First-principles data

Crystal, Symmetry, Case, Theory, Remark, Result
ordered TaAs₀.₅P₀.₅, P6̄m2, +1% [112̄0] uniaxial strain, DFT (PBEsol), -, DOS near E_F (about ±0.2 eV) 0.162 states/eV per atom; ΔE vs. the undeformed cell 1.071 meV atom⁻¹; uniaxial stress (tension positive) 2.085 GPa
Ti₃W₃Zn₄, Amm2, -, DFT-LDA, -, DOS near E_F (about ±0.2 eV) 0.948 states/eV per atom
TiSSe, P6₃mc, lattice parameters set to MoSSe values, DFT (PBEsol), -, DOS near E_F (about ±0.2 eV) 0.409 states/eV per atom
LiPtIn₂, Fm3̄m, -, DFT (r2SCAN), -, DOS near E_F (about ±0.2 eV) 0.231 states/eV per atom; Fermi-surface average of v_F 11.77 10⁵ m/s
HfN, P63/mmc, -, MS2, -, DOS near E_F (about ±0.2 eV) 0.252 states/eV per atom
Y₂BiO₂, I4/mmm, ε_biax = -0.75% in the (001) plane, DFT (PBEsol), doubtful, DOS near E_F (about ±0.2 eV) 0.116 states/eV per atom
ThRu₂Ge₂, I4/mmm, -0.8% [110] uniaxial strain, r2SCAN+rVV10, -, DOS near E_F (about ±0.2 eV) 0.443 states/eV per atom
HfTiC, R3m, ε_biax = +1.5% in the (101̄0) plane, optB86b-vdW, -, DOS near E_F (about ±0.2 eV) 0.614 states/eV per atom; Fermi-surface average of v_F 3.093 10⁵ m/s
GeTa₄C₄Sn, P3m1, "[112̄0], [11̄00] shear strain component = +2.25%", rev-vdW-DF2, -, DOS near E_F (about ±0.2 eV) 0.307 states/eV per atom
PdNiSi2, Pmc21, -, DFT (PBE), -, DOS near E_F (about ±0.2 eV) 0.275 states/eV per atom
CsLaNi4As4, C2/m, -, DFT-LDA, -, DOS near E_F (about ±0.2 eV) 0.648 states/eV per atom
TiPd₂Zn, P4/mmm, ε_biax = +3% in the (001) plane, SCAN, -, DOS near E_F (about ±0.2 eV) 0.731 states/eV per atom; Fermi-surface average of v_F 3.481 10⁵ m/s
VMoC, P3m1, "+1% biaxial strain in the (11-20) plane, other dimensions held", DFT (r2SCAN), -, DOS near E_F (about ±0.2 eV) 0.488 states/eV per atom; Fermi-surface average of v_F 4.721 10⁵ m/s; ΔE vs. the undeformed cell 4.428 meV atom⁻¹; mean in-plane normal stress in the tension-positive convention 6.157 GPa
NbSeTe, -, 2D form, DFT-LDA, -, DOS near E_F (about ±0.2 eV) 0.700 states/eV per atom
TaWCrC, P3̄m1, -2.4% [0001] uniaxial strain, DFT (PBEsol), -, DOS near E_F (about ±0.2 eV) 0.755 states/eV per atom
PtCuAl₄, P4/mmm, -, DFT (PBEsol), -, DOS near E_F (about ±0.2 eV) 0.365 states/eV per atom
CaTa₂Pb₂, P4/nmm, -, DFT (PBE), -, DOS near E_F (about ±0.2 eV) 1.387 states/eV per atom
NbMoCN, P3m1, "+1.5% strain along the [0001] axis, no transverse cell relaxation", LAK, -, DOS near E_F (about ±0.2 eV) 0.274 states/eV per atom; Fermi-surface average of v_F 3.637 10⁵ m/s
C₇Sn, Cm, -, GFN1-xTB (tight binding), doubtful: it relaxed to a cell whose proportions differ from the given one's by over 8%, DOS near E_F (about ±0.2 eV) 0.270 states/eV per atom
TaWS₂Se₂, P6̄m2, -, vdW-DF, -, DOS near E_F (about ±0.2 eV) 0.431 states/eV per atom
Al₂Mn, Fm3̄m, -, WC, -, DOS near E_F (about ±0.2 eV) 0.827 states/eV per atom; Fermi-surface average of v_F 4.245 10⁵ m/s; spin polarization ratio near the Fermi energy -38.01 %; maximum local spin moment 2.682 μ_B
BaSrZrNbO₆, F4̄3m, -, RPBE, -, DOS near E_F (about ±0.2 eV) 0.206 states/eV per atom
NbSiC₂, P6₃mc, -, revPBE, -, DOS near E_F (about ±0.2 eV) 0.419 states/eV per atom
Ni₂OSBr₂, Pmm2, under an applied pressure of 1.5 GPa, DFT-LDA, -, DOS near E_F (about ±0.2 eV) 0.493 states/eV per atom; spin polarization ratio near the Fermi energy 9.22 %; maximum local spin moment 0.305 μ_B
In₂BSb₃, Imm2, -1.2% [001] uniaxial strain, DFT (r2SCAN), -, DOS near E_F (about ±0.2 eV) 0.047 states/eV per atom; ΔE vs. the undeformed cell 0.881 meV atom⁻¹; uniaxial stress (tension positive) -0.779 GPa
TiWAl₆, C2/m, -, LAK, -, DOS near E_F (about ±0.2 eV) 0.181 states/eV per atom
Ta3Ga2, P4/mbm, -, DFT (PBE), -, DOS near E_F (about ±0.2 eV) 0.327 states/eV per atom
Ti2CN, P4/mmm, -, DFT (r2SCAN), -, DOS near E_F (about ±0.2 eV) 0.305 states/eV per atom; Fermi-surface average of v_F 6.240 10⁵ m/s
MgReSbBi, I4/mmm, under an applied pressure of 1 GPa, optB88-vdW, -, DOS near E_F (about ±0.2 eV) 0.793 states/eV per atom
D022 NbPd3, I4/mmm, +2.4% biaxial strain in the (100) plane, DFT (PBEsol), -, DOS near E_F (about ±0.2 eV) 0.477 states/eV per atom; Fermi-surface average of v_F 4.518 10⁵ m/s; ΔE vs. the undeformed cell 12.48 meV atom⁻¹; mean in-plane normal stress in the tension-positive convention 5.385 GPa
ReSTe, P6̄m2, -, DFT (PBE), -, DOS near E_F (about ±0.2 eV) 0.879 states/eV per atom
L12 YAl₃, -, -, DFT (r2SCAN), -, DOS near E_F (about ±0.2 eV) 0.280 states/eV per atom; Fermi-surface average of v_F 8.708 10⁵ m/s; Hill-averaged shear modulus G_H 69.03 GPa; polycrystalline Young's modulus (Hill) 161.4 GPa; elastic stiffness constant C11 171.1 GPa; elastic stiffness constant C12 36.29 GPa